Simulation summary

r²SCAN predicts that an In atom (bonded to 4 O and 1 H; to 5 O without the defect; 1.90 Å from the defect) at interstitial H (charge -1; as H on metal; nearest metals Ga at 1.7 Å, In at 1.9 Å, In at 2.9 Å, In at 3.2 Å and Ga at 3.6 Å) in amorphous In-Ga mixed oxide with a molar In-to-Ga ratio of 2:1 (remark: not checked against measurements; a learned potential made the glass; usually not the lowest form at this charge; without the cell's charged background, about 0.2 eV higher per unit of positive charge; with the core hole its sign may differ) has an initial-state In 1s binding energy relative to the average for indium in the defect-free film of 0.59 eV and an initial-state chemical shift of the In 1s XPS binding energy from the same atom's defect-free value of 0.22 eV.
r²SCAN predicts that an In atom (bonded to 6 O; 3.12 Å from the defect) at interstitial H (charge -1; as H on metal; nearest metals In at 1.8 Å, In at 1.9 Å, In at 3.0 Å, In at 3.1 Å and In at 3.1 Å) in amorphous In-Ga mixed oxide with a molar In-to-Ga ratio of 3:1 (remark: not checked against measurements; a learned potential made the glass; usually not the lowest form at this charge; without the cell's charged background, about 0.2 eV higher per unit of positive charge; with the core hole its sign may differ) has an initial-state In 1s binding energy relative to the average for indium in the defect-free film of 0.30 eV and an initial-state chemical shift of the In 1s XPS binding energy from the same atom's defect-free value of 0.07 eV.
r²SCAN gives an In atom (bonded to 5 O and 1 H; to 6 O without the defect; 2.06 Å from the defect) at an O vacancy holding two H (charge +2; as one H on metal and a hydroxyl; the missing O was bonded to 3 In and 1 Zn; nearest metals In at 2.1 Å, In at 2.3 Å, Zn at 2.3 Å, In at 2.6 Å and Ga at 3.3 Å) in amorphous InGaZnO_x (In/Ga/Zn molar ratio 4/1/1) (remark: not checked against measurements; a learned potential made the glass; without the cell's charged background, about 0.2 eV higher per unit of positive charge; with the core hole its sign may differ) an initial-state In 1s binding energy relative to the average for indium in the defect-free film of 0.20 eV and an initial-state chemical shift of the In 1s XPS binding energy from the same atom's defect-free value of 0.65 eV.
r²SCAN predicts that an In atom (bonded to 6 O; 2.61 Å from the defect) at interstitial H (charge +1; as a hydroxyl; nearest metals Ga at 2.3 Å, In at 2.6 Å, In at 2.6 Å, Ga at 2.7 Å and Ga at 2.7 Å) in amorphous In-Ga oxide (In:Ga = 1:2) (remark: not checked against measurements; a learned potential made the glass; without the cell's charged background, about 0.2 eV higher per unit of positive charge; with the core hole its sign may differ) has an initial-state In 1s binding energy relative to the average for indium in the defect-free film of 0.19 eV and an initial-state chemical shift of the In 1s XPS binding energy from the same atom's defect-free value of 0.22 eV.
r²SCAN predicts that an In atom (with a share of the trapped electrons; neighbours O at 2.10, 2.21, 2.22 and 2.64 Å; nearest metal Zn at 2.60 Å; 1.75 Å from the defect) at an O vacancy with one H 3.1 Å away (charge -1; as H on metal; the missing O was bonded to 2 Ga and 1 Zn; the metals nearest to the vacant site are In at 1.8 Å, Zn at 2.1 Å, Ga at 2.7 Å, In at 3.0 Å and Ga at 3.1 Å) in amorphous InGaZnO_x (In/Ga/Zn molar ratio 1/1/2) (remark: not checked against measurements; a learned potential made the glass; it may ionize in a larger cell; metals trap two of the electrons, and in HSE06 such forms are almost never as stable as charge +1; without the cell's charged background, about 0.2 eV higher per unit of positive charge; with the core hole its sign may differ) has an initial-state In 1s binding energy relative to the average for indium in the defect-free film of 0.02 eV and an initial-state chemical shift of the In 1s XPS binding energy from the same atom's defect-free value of -0.23 eV.
r²SCAN gives an In atom (bonded to 6 O; 3.80 Å from the defect) at an O vacancy (charge 0; the missing O was bonded to 2 In and 2 Zn; nearest metals In at 1.7 Å, In at 2.0 Å, Zn at 2.1 Å, Zn at 2.5 Å and In at 3.6 Å) in amorphous In-Zn mixed oxide with a molar In-to-Zn ratio of 1:1 (remark: not checked against measurements; a learned potential made the glass; with the core hole its sign may differ) an initial-state In 1s binding energy relative to the average for indium in the defect-free film of 0.21 eV and an initial-state chemical shift of the In 1s XPS binding energy from the same atom's defect-free value of -0.03 eV.
r²SCAN gives an In atom (bonded to 6 O; 2.68 Å from the defect) at interstitial H (charge +1; as a hydroxyl; nearest metals In at 2.7 Å, In at 2.8 Å, Zn at 2.8 Å, Zn at 2.8 Å and Ga at 3.1 Å) in amorphous InGaZnO_x (In/Ga/Zn molar ratio 2/1/3) (remark: not checked against measurements; a learned potential made the glass; includes a lasting rearrangement of the glass; without the cell's charged background, about 0.2 eV higher per unit of positive charge; with the core hole its sign may differ) an initial-state In 1s binding energy relative to the average for indium in the defect-free film of 0.35 eV and an initial-state chemical shift of the In 1s XPS binding energy from the same atom's defect-free value of 0.14 eV.
r²SCAN gives an In atom (bonded to 5 O; 3.75 Å from the defect) at an O vacancy holding one H (charge +1; as H on metal; the missing O was bonded to 3 In and 1 Zn; nearest metals In at 1.9 Å, In at 2.3 Å, In at 2.3 Å, Zn at 2.7 Å and In at 3.3 Å) in amorphous In-Zn oxide (In:Zn = 2:1) (remark: not checked against measurements; a learned potential made the glass; without the cell's charged background, about 0.2 eV higher per unit of positive charge; with the core hole its sign may differ) an initial-state In 1s binding energy relative to the average for indium in the defect-free film of -0.22 eV and an initial-state chemical shift of the In 1s XPS binding energy from the same atom's defect-free value of -0.07 eV.
r²SCAN predicts that an In atom (bonded to 4 O; to 5 O without the defect; 2.27 Å from the defect) at an O vacancy (charge 0; the missing O was bonded to 3 In; nearest metals In at 1.9 Å, In at 1.9 Å, In at 2.3 Å, Zn at 3.5 Å and Zn at 3.5 Å) in amorphous InGaZnO_x (In/Ga/Zn molar ratio 3/1/2) (remark: not checked against measurements; a learned potential made the glass; with the core hole its sign may differ) has an initial-state In 1s binding energy relative to the average for indium in the defect-free film of 0.61 eV and an initial-state chemical shift of the In 1s XPS binding energy from the same atom's defect-free value of 0.44 eV.
r²SCAN gives an In atom (bonded to 5 O and 1 H; to 6 O without the defect; 1.86 Å from the defect) at an O vacancy holding one H (charge -1; as H on metal; the missing O was bonded to 1 In and 2 Ga; nearest metals Ga at 1.3 Å, Ga at 2.0 Å, In at 2.2 Å, Ga at 3.5 Å and Ga at 3.6 Å) in amorphous In-Ga mixed oxide with a molar In-to-Ga ratio of 1:5 (remark: not checked against measurements; a learned potential made the glass; metals trap two of the electrons, and in HSE06 such forms are almost never as stable as charge +1; without the cell's charged background, about 0.2 eV higher per unit of positive charge; with the core hole its sign may differ) an initial-state In 1s binding energy relative to the average for indium in the defect-free film of 0.00 eV and an initial-state chemical shift of the In 1s XPS binding energy from the same atom's defect-free value of 0.09 eV.
r²SCAN gives an In atom (bonded to 6 O; 3.70 Å from the defect) at an O vacancy holding one H (charge +1; as H on metal; the missing O was bonded to 4 In; nearest metals In at 2.3 Å, In at 2.4 Å, In at 2.5 Å, In at 2.6 Å and In at 3.5 Å) in In2O3 in the amorphous state (remark: not checked against measurements; a learned potential made the glass; without the cell's charged background, about 0.2 eV higher per unit of positive charge; with the core hole its sign may differ) an initial-state In 1s binding energy relative to the average for indium in the defect-free film of 0.18 eV and an initial-state chemical shift of the In 1s XPS binding energy from the same atom's defect-free value of 0.07 eV.
r²SCAN predicts that an In atom (bonded to 6 O; to 5 O without the defect; 3.89 Å from the defect) at an O vacancy holding two H (charge +2; as one H on metal and a hydroxyl; the missing O was bonded to 2 In and 2 Zn; nearest metals In at 1.9 Å, Zn at 2.1 Å, Zn at 2.2 Å, In at 2.6 Å and Zn at 3.7 Å) in amorphous In-Ga-Zn oxide (In:Ga:Zn = 5:1:3) (remark: not checked against measurements; a learned potential made the glass; without the cell's charged background, about 0.2 eV higher per unit of positive charge; with the core hole its sign may differ) has an initial-state In 1s binding energy relative to the average for indium in the defect-free film of 0.28 eV and an initial-state chemical shift of the In 1s XPS binding energy from the same atom's defect-free value of 0.10 eV.